DFT results

According to ωB97M-V/SMD//B3LYP-D4 with 12 explicit outer waters, the aqueous equilibrium [TaF2(OH)4]⁻ ⇌ [TaOF2(OH)3]²⁻ + H⁺ (remark: this method missed its lab check; the method's mean absolute error on like measurements is 1.6 log units) has a pK_a at 25 °C of 6.2 and a ΔG°_rxn(25 °C) of 35.4 kJ/mol.
At the HSE level, carbon-site beryllium in 4H-silicon carbide (P6<sub>3</sub>mc) (C_k site, net magnetic moment 1 μB when the charge is -1 and 0 μB when it is -2) (remark: the same atoms are lower as another defect) shows a trap level E<sub>t</sub> − E<sub>v</sub> (-/2-) of 2.22 eV and a trap depth E<sub>c</sub> − E<sub>t</sub> (-/2-) of 0.92 eV. When SiC (6H, P63mc) is measured, the defect level above the valence band is 0.6 eV (for Be, acceptor, second of two levels, p-type, Hall effect) and the defect level above the valence band is 600 meV, or 0.6 eV (for Be, 300 to 1000 K, acceptor, second of two levels, Hall data).
At the scalar-relativistic PBE0 level, the niobium–barium neutral-atom pair in isolation (lowest state found, referenced to the free atoms) (remark: not checked against measurements) shows a pair potential V(r) at r = 2.4 Å of -0.744 eV and a pair potential V(r) at r = 2.6 Å of -1.219 eV.
According to PBEsol + Landauer transport, the Σ73 (11 -3 4)[11-2] symmetric tilt grain boundary in bcc Mo (remark: the same calculation in r2SCAN missed its lab check) has an area-specific resistance of 0.970 fΩ m², a mean reflection coefficient for electrons of 55.0 % and a Landauer conductance per unit area of 0.5669 ×10¹⁵ S/m².